Relaxed structures from a DFT study of K on Hf's site in HfZrO4 (P-1)

They can include metastable forms and reference structures, such as a clean host or a free molecule. Learned potentials proposed many of the starting structures, and made any amorphous part.

A periodic cell (Hf11KO48Zr12, charge +1), relaxed in DD-RSH-CAM with forces of up to 0.13 eV/Å left:
72
Lattice="-6.0065 5.1987 -5.2178 -6.0416 -5.2094 -5.2139 -3.3502 0.0228 10.493" pbc="T T T"
O -8.653 -0.761 -7.211
Zr -10.368 0.12 -6.553
Hf -7.388 -2.384 -6.299
Hf -7.339 2.788 -6.289
O -9.088 1.696 -6.048
O -11.02 -1.328 -5.289
O -6.414 -3.999 -5.221
O -6.245 1.293 -5.051
O -11.338 1.238 -4.964
O -8.257 -1.64 -4.536
O -8.108 3.571 -4.491
Hf -9.844 -2.834 -4.11
Hf -9.73 2.379 -4.133
Zr -6.931 -0.281 -3.713
Zr -12.105 -0.248 -3.608
O -8.531 0.933 -3.336
O -10.533 -1.388 -2.716
O -5.323 3.929 -2.717
O -5.521 -1.133 -2.48
O -10.837 1.306 -2.45
O -5.701 1.429 -2.45
O -5.781 -3.97 -2.315
O -2.584 -1.017 -1.983
O -7.843 -1.11 -1.9
O -12.787 -0.937 -1.767
O -7.705 4.229 -1.841
Zr -9.311 0.145 -1.503
Zr -4.287 0.151 -1.431
Zr -14.445 0.213 -1.302
Hf -6.455 -2.403 -1.053
Hf -6.513 2.793 -1.077
O -3.095 1.725 -0.854
O -8.141 1.619 -0.679
O -8.085 -3.604 -0.647
O -10.04 -1.269 -0.083
O -4.878 -1.307 -0.029
O -5.365 1.221 0.195
O -10.472 1.306 0.209
O -13.002 0.526 0.386
O -7.237 -1.652 0.773
O -7.289 3.535 0.808
O -12.273 -1.875 0.915
Hf -8.876 -2.808 1.156
Hf -8.883 2.32 1.213
Zr -11.091 -0.295 1.482
Zr -0.841 -0.107 1.516
Zr -6.021 -0.245 1.593
O -7.697 0.857 1.946
O -2.557 0.98 1.909
O -7.671 -4.193 2.057
O -9.612 -1.361 2.518
O -4.403 -1.364 2.529
O -9.502 3.869 2.619
O -10.041 -3.847 2.764
O -10.053 1.33 2.789
O -4.904 1.285 2.807
O -6.774 -1.074 3.48
Zr -3.285 0.249 3.744
Zr -8.424 0.192 3.86
Hf -5.377 -2.438 4.038
Hf -5.58 2.772 4.181
O -7.342 1.806 4.453
O -7.014 -3.599 4.66
O -9.335 -1.165 5.104
O -4.165 -1.306 5.247
O -9.117 3.913 5.213
O -4.362 1.29 5.381
O -6.796 -0.25 5.988
Hf -8.092 2.497 6.361
K -7.538 -2.557 6.759
Zr -4.92 -0.104 6.88
O -6.863 0.783 6.976

A periodic cell (Hf11KO48Zr12, charge -1), relaxed in DD-RSH-CAM with forces of up to 0.44 eV/Å left:
72
Lattice="-6.0065 5.1987 -5.2178 -6.0416 -5.2094 -5.2139 -3.3502 0.0228 10.493" pbc="T T T"
O -8.643 -0.719 -7.203
Zr -10.372 0.162 -6.555
Hf -7.408 -2.367 -6.317
Hf -7.38 2.817 -6.278
O -9.124 1.732 -6.039
O -10.983 -1.268 -5.266
O -6.449 -4.019 -5.236
O -6.268 1.32 -5.073
O -11.374 1.272 -4.951
O -8.216 -1.641 -4.485
O -8.104 3.517 -4.417
Hf -9.834 -2.815 -4.091
Hf -9.802 2.416 -4.083
K -4.655 -2.666 -3.995
Zr -6.95 -0.224 -3.689
Zr -12.094 -0.222 -3.578
O -8.595 0.93 -3.357
O -10.529 -1.348 -2.69
O -5.272 3.913 -2.712
O -5.529 -1.115 -2.472
O -5.814 1.436 -2.468
O -10.871 1.371 -2.416
O -5.828 -3.979 -2.279
O -7.836 -1.036 -1.86
O -12.853 -1.003 -1.783
O -2.539 -0.852 -1.761
O -7.63 4.281 -1.849
Zr -9.348 0.219 -1.49
Zr -4.27 0.22 -1.477
Zr -14.521 0.19 -1.354
Hf -6.489 2.82 -1.06
Hf -6.469 -2.358 -1.033
O -3.129 1.829 -0.813
O -8.131 -3.54 -0.664
O -8.109 1.662 -0.713
O -10.068 -1.277 -0.096
O -4.907 -1.277 -0.013
O -10.398 1.277 0.172
O -5.364 1.266 0.186
O -12.978 0.521 0.371
O -7.266 -1.644 0.798
O -7.218 3.528 0.821
O -12.283 -1.854 0.898
Hf -8.924 -2.832 1.161
Hf -8.911 2.423 1.16
Zr -11.129 -0.253 1.445
Zr -0.838 -0.164 1.509
Zr -6.043 -0.215 1.592
O -7.714 0.937 1.912
O -2.555 0.959 1.857
O -7.708 -4.232 2.007
O -9.626 -1.314 2.478
O -4.449 -1.307 2.54
O -9.555 3.905 2.6
O -10.027 -3.797 2.777
O -4.893 1.331 2.79
O -10.083 1.375 2.769
O -6.818 -0.971 3.46
Zr -3.269 0.246 3.735
Zr -8.523 0.25 3.766
Hf -5.429 -2.292 4.209
Hf -5.589 2.77 4.183
O -7.012 -3.699 4.536
O -7.277 1.662 4.527
O -3.782 -1.265 5.064
O -9.354 -1.107 5.06
O -9.13 3.896 5.197
O -4.429 1.27 5.389
O -5.95 -1.681 6.045
Hf -8.038 2.397 6.401
Zr -5.123 -0.151 6.845
O -6.89 0.854 7.117

A periodic cell (Hf11KO48Zr12, charge -3), relaxed in DD-RSH-CAM:
72
Lattice="-6.0065 5.1987 -5.2178 -6.0416 -5.2094 -5.2139 -3.3502 0.0228 10.493" pbc="T T T"
O -8.524 -0.937 -6.973
Zr -10.232 0.217 -6.755
Hf -7.341 -2.415 -6.268
Hf -7.335 2.847 -6.279
O -9.053 1.739 -5.995
O -10.945 -1.264 -5.318
O -6.45 -4.067 -5.245
O -6.256 1.346 -5.064
O -11.353 1.294 -5.016
O -8.121 -1.762 -4.36
O -8.078 3.511 -4.415
Hf -9.831 -2.826 -4.115
Hf -9.796 2.403 -4.101
Zr -12.058 -0.215 -3.671
Zr -6.934 -0.221 -3.667
O -8.604 0.907 -3.371
O -10.501 -1.355 -2.715
O -5.326 3.85 -2.717
O -5.505 -1.152 -2.491
O -10.892 1.331 -2.467
O -5.807 1.401 -2.47
O -5.948 -3.976 -2.302
O -7.788 -0.951 -1.792
O -12.785 -0.898 -1.781
O -2.528 -0.865 -1.799
O -7.652 4.286 -1.816
Zr -9.376 0.219 -1.477
Zr -4.257 0.211 -1.5
Zr -14.492 0.271 -1.463
Hf -6.472 -2.387 -1.057
Hf -6.458 2.835 -1.074
O -8.216 -3.466 -0.766
O -8.153 1.701 -0.758
O -3.096 1.769 -0.795
O -10.056 -1.282 -0.102
O -4.886 -1.27 -0.035
O -5.373 1.258 0.149
O -10.465 1.265 0.165
O -7.223 -1.716 0.833
O -7.172 3.457 0.833
O -12.311 -1.793 0.854
Hf -8.949 -2.808 1.113
Hf -8.934 2.419 1.107
Zr -0.84 -0.155 1.518
Zr -11.183 -0.231 1.602
Zr -6.043 -0.209 1.567
O -7.793 -4.377 1.758
O -7.746 0.902 1.838
O -2.62 0.875 1.819
O -12.85 0.657 1.92
O -9.563 -1.331 2.517
O -4.482 -1.344 2.532
O -9.569 3.877 2.556
O -10.03 -3.797 2.73
O -4.917 1.344 2.756
O -10.047 1.379 2.792
O -6.781 -0.84 3.448
Zr -3.313 0.219 3.725
Zr -8.508 0.257 3.75
O -7.235 -3.496 4.21
Hf -5.602 -2.376 4.169
Hf -5.576 2.817 4.163
O -7.294 1.735 4.469
O -3.809 -1.244 5.097
O -9.34 -1.063 5.081
O -9.073 3.941 5.171
O -4.474 1.278 5.354
O -6.023 -1.651 5.984
K -8.051 -2.684 6.414
Hf -8.033 2.413 6.376
Zr -5.109 -0.183 6.785
O -6.877 0.869 7.085

A periodic cell (Hf11KO48Zr12, charge -2, net moment 1 μB), relaxed in DD-RSH-CAM:
72
Lattice="-6.0065 5.1987 -5.2178 -6.0416 -5.2094 -5.2139 -3.3502 0.0228 10.493" pbc="T T T"
O -8.531 -0.945 -6.978
Zr -10.235 0.215 -6.763
Hf -7.325 2.851 -6.281
Hf -7.337 -2.395 -6.24
O -9.044 1.74 -6.007
O -10.966 -1.271 -5.318
O -6.416 -4.045 -5.227
O -6.257 1.353 -5.067
O -11.349 1.29 -5.035
O -8.131 -1.742 -4.365
O -8.076 3.533 -4.432
Hf -9.839 -2.812 -4.121
Hf -9.775 2.4 -4.132
Zr -12.071 -0.222 -3.688
Zr -6.931 -0.213 -3.664
O -8.595 0.92 -3.363
O -10.509 -1.351 -2.72
O -5.352 3.86 -2.715
O -5.501 -1.152 -2.498
O -10.898 1.32 -2.5
O -5.795 1.406 -2.467
O -5.936 -3.961 -2.324
O -7.781 -0.95 -1.788
O -12.777 -0.888 -1.775
O -2.54 -0.867 -1.817
O -7.696 4.286 -1.801
Zr -9.371 0.2 -1.482
Zr -4.275 0.215 -1.484
Zr -14.47 0.264 -1.44
Hf -6.46 -2.39 -1.067
Hf -6.482 2.838 -1.073
O -8.21 -3.467 -0.765
O -3.085 1.754 -0.788
O -8.175 1.708 -0.749
O -10.049 -1.298 -0.1
O -4.885 -1.261 -0.043
O -10.469 1.232 0.139
O -5.385 1.266 0.153
O -7.206 -1.715 0.836
O -7.224 3.475 0.824
O -12.312 -1.802 0.86
Hf -8.924 -2.783 1.111
Hf -8.956 2.388 1.125
Zr -0.838 -0.134 1.52
Zr -11.184 -0.244 1.602
Zr -6.038 -0.202 1.566
O -7.797 -4.365 1.776
O -7.745 0.898 1.842
O -2.624 0.895 1.842
O -12.845 0.66 1.916
O -4.472 -1.352 2.512
O -9.556 -1.333 2.529
O -9.559 3.9 2.574
O -10.037 -3.797 2.747
O -4.919 1.346 2.762
O -10.039 1.382 2.787
O -6.762 -0.853 3.469
Zr -3.322 0.248 3.713
Zr -8.5 0.256 3.754
Hf -5.58 -2.439 4.051
O -7.229 -3.481 4.22
Hf -5.58 2.82 4.166
O -7.295 1.738 4.47
O -3.978 -1.275 5.137
O -9.321 -1.059 5.1
O -9.064 3.946 5.179
O -4.456 1.282 5.37
O -5.812 -1.742 6.013
K -7.952 -2.628 6.416
Hf -8.045 2.424 6.375
Zr -5.062 -0.053 6.886
O -6.878 0.837 7.063

A periodic cell (Hf11KO48Zr12, net moment 1 μB), relaxed in DD-RSH-CAM with forces of up to 0.14 eV/Å left:
72
Lattice="-6.0065 5.1987 -5.2178 -6.0416 -5.2094 -5.2139 -3.3502 0.0228 10.493" pbc="T T T"
O -8.631 -0.741 -7.204
Zr -10.372 0.146 -6.548
Hf -7.404 -2.376 -6.296
Hf -7.399 2.794 -6.272
O -9.119 1.713 -6.032
O -6.401 -4.015 -5.276
O -10.985 -1.288 -5.266
O -6.255 1.326 -5.067
O -11.366 1.257 -4.948
O -8.214 -1.64 -4.488
O -8.107 3.518 -4.427
Hf -9.836 -2.818 -4.093
Hf -9.801 2.412 -4.085
K -4.678 -2.638 -3.975
Zr -6.952 -0.218 -3.69
Zr -12.093 -0.222 -3.577
O -8.6 0.929 -3.347
O -10.541 -1.336 -2.68
O -5.257 3.931 -2.731
O -5.534 -1.101 -2.47
O -5.808 1.449 -2.471
O -10.888 1.372 -2.399
O -5.807 -3.981 -2.288
O -7.843 -1.051 -1.866
O -7.623 4.276 -1.864
O -12.874 -0.977 -1.774
O -2.548 -0.873 -1.796
Zr -14.652 0.132 -1.466
Zr -9.341 0.205 -1.487
Zr -4.273 0.219 -1.477
Hf -6.488 2.816 -1.065
Hf -6.465 -2.358 -1.039
O -3.112 1.811 -0.801
O -8.108 -3.565 -0.656
O -8.111 1.654 -0.705
O -12.964 1.36 -0.622
O -10.029 -1.295 -0.083
O -4.898 -1.29 -0.018
O -10.402 1.26 0.191
O -5.361 1.256 0.177
O -12.971 0.575 0.391
O -7.258 -1.652 0.791
O -7.221 3.532 0.828
O -12.291 -1.767 0.869
Hf -8.915 -2.846 1.137
Hf -8.887 2.398 1.156
Zr -11.011 -0.287 1.518
Zr -0.84 -0.171 1.506
Zr -6.036 -0.221 1.58
O -7.708 0.917 1.919
O -2.53 0.969 1.854
O -7.7 -4.208 2.04
O -9.587 -1.345 2.506
O -4.423 -1.296 2.528
O -9.583 3.891 2.569
O -10.071 -3.819 2.732
O -10.059 1.347 2.785
O -4.88 1.34 2.773
O -6.796 -0.996 3.45
Zr -3.259 0.257 3.718
Zr -8.482 0.244 3.794
Hf -5.356 -2.265 4.185
Hf -5.583 2.793 4.178
O -7.255 1.67 4.532
O -3.773 -1.27 5.057
O -9.345 -1.106 5.071
O -9.143 3.899 5.181
O -4.433 1.266 5.358
O -5.994 -1.674 5.979
Hf -8.036 2.418 6.396
Zr -5.17 -0.15 6.806
O -6.891 0.876 7.111
